Calculated properties

Hf<sub>3</sub>SiC (space group No. 63) by r²SCAN => incompressibility 172 GPa
BaNi<sub>3</sub>Si<sub>2</sub> (space group No. 194) by r²SCAN => G 38 GPa, Young modulus 102 GPa
orthorhombic perovskite calcium hafnate, start: r²SCAN by GW (G₀W₀@r²SCAN) => calculated band gap 6.88 eV
(3 0 1) PuPd<sub>8</sub> surface (space group No. 139) by r²SCAN => r2SCAN-calculated energy of nondissociative adsorption of H<sub>2</sub>S -0.78 eV
CuMnGaS<sub>3</sub> (space group No. 8) by HSE06 => calculated band gap 2.09 eV
Li2MgZn (space group F-43m) by r²SCAN => ρ<sub>calc</sub> 2.50 g/cc, decomposition energy (negative if stable) 15 meV per atom, cohesive energy per atom 1.70 eV per atom, DOS at the Fermi level 0.35 per eV per atom
(0 0 1) CaAl<sub>4</sub> surface (space group No. 139), slab: large by r²SCAN => E<sub>ad</sub> of O using r²SCAN -2.22 eV
Co6Si2B (space group P-62m) by r²SCAN => lowest E<sub>f</sub> (antisite pair) 1.35 eV
LiNi3Ga4 (space group R-3m), (01-15) surface, no spin by r²SCAN => work function 4.07 eV
Pd<sub>5</sub>TlS (space group No. 123) by r²SCAN => atomic volume 16.1 Å³/atom
CaHgO2 (space group R-3m) by HSEsol => calculated band gap 3.74 eV
(0 1 0) Y<sub>4</sub>Sb<sub>3</sub>Se surface (space group No. 65) by r²SCAN (remark: on the Y2SbSe side of (010), next to Y) => r2SCAN energy of NH<sub>3</sub> fragments coadsorbed on neighboring sites -0.74 eV
(0 0 1) W<sub>2</sub>Tc<sub>3</sub>Al surface (space group No. 123) by r²SCAN => γ<sub>surf</sub> 2.63 J/m^2
Ba2TiSi2O8 (space group P4bm) by r²SCAN => incompressibility 90 GPa; vs lab value: bulk modulus 77.6 GPa (fresnoite, 298 K, adiabatic)
(1 0 -1) fluoranil surface (space group No. 14) by r²SCAN+rVV10 => γ<sub>surf</sub> 0.14 J/m^2
Ba<sub>2</sub>Mg<sub>7</sub> (space group No. 166) by r²SCAN => G 15 GPa, Young modulus 38 GPa